First-principles data

PBE0 predicts that HfTi3O8 (space group Imm2) has a computed bandgap of 4.21 eV.

PBEsol gives TiAlPbLaO6 (space group P42/mmc) (-3% equibiaxial strain in (001), other strain components zero) a computed bandgap of 2.02 eV.